Computed values

| crystal | space group | system | functional | remark | result |
|---|---|---|---|---|---|
| Ni3 Pt4 | R3, #146 | - | DFT (PBEsol) | - | B<sub>0</sub> 254 GPa |
| Be1 S2 Zn1 | R3m, #160 | - | r2SCAN meta-GGA | - | atomic volume 17.0 Å^3/atom |
| Bi3AsTe6 | Pm | - | r2SCAN meta-GGA | - | modulus of elasticity in shear 13 GPa; E-modulus 31 GPa |
| (130) Ba1 Cu1 Se3 Y1 surface | Cmcm, #63 | - | RPBE | - | RPBE molecular adsorption energy of CO<sub>2</sub> -0.16 eV |
| Tl3AsO4 | P63 | - | an optimally tuned hybrid (PBE-based, with a spin-orbit correction) | - | calculated E<sub>g</sub>,dir − E<sub>g</sub>,fund (OT hybrid functional) 0.21 eV |
| Ba1 Mn1 S2 | Pnma, #62 | - | r2SCAN meta-GGA | - | atomic volume 25.4 Å^3/atom |
| B1 Ba1 F1 O3 Zn1 | P-6, #174 | - | r²SCAN's bands and phonons, by Fröhlich's formula | - | Fröhlich parameter max(α<sub>e</sub>, α<sub>h</sub>) with r²SCAN phonons 6.4 |
| Al24 Ga7 Mn1 N32 | Cm, #8 | - | r2SCAN meta-GGA | - | modulus of elasticity in shear 98 GPa; E-modulus 254 GPa |
| As4 Ca1 Si2 Zn1 | I-4, #82 | - | DD-r²SCANH with spin-orbit coupling | - | smallest vertical gap relative to the band gap E<sub>g</sub>, both from DD-r2SCANH 0.00 eV |
| Li5 O5 Ta1 | C2/m, #12 | - | HSE06 hybrid DFT | - | enthalpy of formation -2.42 eV/atom |
| alpha-sodium antimony disulfide | - | - | r2SCAN meta-GGA | - | electron density-of-states effective mass 1.85 m_0; hole density-of-states effective mass 0.42 m_0; minimum CB to CB+1 separation ΔE<sub>min</sub> around the CBM 0.00 eV; lightest principal electron mass 0.25 m_0; largest principal value of the conduction-band effective mass tensor 5.09 m_0; magnitude of the exchange splitting of the conduction band edge 0.00 eV |
| Sc5Sn | Cmmm | - | r2SCAN meta-GGA | the magnetic order is undecided | maximum on-site magnetic moment 0.59 μB; μ_0M_s 0.23 T; abs((N_↑ − N_↓)/(N_↑ + N_↓)) at E<sub>F</sub> 35 %; min(E<sub>non</sub>-FM) − E<sub>FM</sub> 1 meV per magnetic atom |
| Nb3 O6 Ti1 | R-3, #148 | - | HSE06 hybrid DFT | - | calculated band-gap energy 1.36 eV |
| KZnScTe3 | Cmcm | - | HSE06 hybrid DFT | - | net magnetic moment μ 0.00 Bohr magnetons per atom |
| ordered Hg<sub>0.2</sub>Cd<sub>0.8</sub>S | R3m, #160 | - | HSE06 hybrid DFT | - | calculated lowest direct bandgap 1.51 eV; calculated energy gap including spin-orbit interaction 1.50 eV |
| Ca12Fe8Zr8SnSi3O48 | I-4 | - | r²SCAN+U | - | net magnetic moment μ 0.00 Bohr magnetons per atom |
| Bi6 F8 O5 | P2<sub>1</sub>/c, #14 | - | r2SCAN meta-GGA | - | enthalpy of formation -2.06 eV/atom |
| Au5 Mn2 Pd5 | C2/m, #12 | - | r²SCAN+rVV10 | - | enthalpy of formation -0.29 eV/atom |
| (110) Ag7 Cd1 Cr8 Hf8 S32 surface | Fmm2, #42 | - | r2SCAN meta-GGA | - | work function Φ 4.65 eV |
| Nb2Co3Ge | P63/mmc | (20-23) surface, no spin | DFT (PBEsol) | - | E<sub>surf</sub> 2.70 J m⁻² |
| Ge1 In2 S1 | I-42d, #122 | - | HSE06+D3 | - | net magnetic moment μ 0.00 Bohr magnetons per atom |
| YInO3 | P63cm | - | the study of doping limits (r²SCAN, against HSE06's band edges) | - | E<sub>CBM</sub> − E<sub>pin</sub> for n-type doping -0.87 eV; p-type Fermi level limit above E<sub>v</sub> 0.94 eV; doping limit (lesser of n-type and p-type) -0.87 eV |
| Ag1 Sn2 Te3 | P-3m1, #164 | - | r²SCAN+rVV10 | - | modulus of elasticity in shear 20 GPa; E-modulus 54 GPa |
| (100) Ba2 Mo1 O6 Y1 surface | Fm-3m, #225 | - | r2SCAN meta-GGA | - | E<sub>surf</sub> 1.06 J m⁻² |
| cobalt sulfarsenide | Pmn2<sub>1</sub>, #31 | - | r²SCAN+rVV10 | - | enthalpy of formation -0.52 eV/atom |
| F48 Hf7 Sn8 Tc1 | Fm-3m, #225 | - | r²SCAN0 | - | density 3.95 g/cm3; decomposition energy (negative if stable) 85 meV/atom |
| ordered Sn<sub>0.875</sub>Ge<sub>0.125</sub>O<sub>2</sub> | Immm, #71 | Ti<sub>Ge</sub> | r²SCAN, against HSE06's band edges | - | depth of the donor charge transition level from the CBM 2.51 eV; depth ΔE of the deepest defect level from the closer of E<sub>c</sub> and E<sub>v</sub> 0.33 eV |
| Nb2BeGe | P21/m | - | r2SCAN meta-GGA | - | atomic volume 14.7 Å^3/atom |
| Nb1 Pt2 Zn1 | P4/mmm, #123 | neutral V<sub>Nb</sub> | r2SCAN meta-GGA | - | net magnetic moment of the vacancy supercell relative to the pristine supercell 0.00 μB |
| Ag16 Cu1 S24 Sn8 Te8 Zn7 | Cm, #8 | - | r²SCAN+rVV10 | - | B<sub>0</sub> 59 GPa |
| La2Ga2Ge | Cmcm | - | r2SCAN meta-GGA | the magnetic order is undecided | net magnetic moment μ 0.00 Bohr magnetons per atom |
| Ti4SnN3 | P63/mmc | - | r2SCAN meta-GGA | - | net magnetic moment μ 0.00 Bohr magnetons per atom |